{"compound": "Ta4N5", "space_group": "I4/m", "system": "Os migration by the interstitial mechanism", "method": "DFT (r2SCAN)", "Bader charge of Os in the lowest-energy configuration [e]": 0.91, "μ(Os) in the lowest-energy state [Bohr magnetons]": 0, "relaxation volume in the lowest-energy state [Å3]": 6.1, "closest Os-N contact in the lowest-energy structure [Å]": 2.18}
{"compound": "NiSi2", "space_group": "Fm-3m", "system": "vacancy-mediated Os diffusion, replacing nickel, with a nickel-site vacancy as its partner", "method": "DFT (r2SCAN)", "Bader charge of Os in the lowest-energy configuration [e]": -1.83, "μ(Os) in the lowest-energy state [Bohr magnetons]": 0, "relaxation volume in the lowest-energy state [Å3]": -1.0, "closest Os-Si contact in the lowest-energy structure [Å]": 2.42}
{"compound": "ZrC", "space_group": "Fm-3m", "system": "diffusion of interstitial Os", "method": "DFT (r2SCAN)", "net Bader charge of the Os atom in the transition state [e]": 0.20, "local magnetic moment on Os in the transition state [Bohr magnetons]": 0, "defect relaxation volume in the saddle-point configuration [Å3]": 25.0, "closest Os-C contact in the saddle-point configuration [Å]": 1.93, "closest Os-Zr contact in the saddle-point configuration [Å]": 2.24}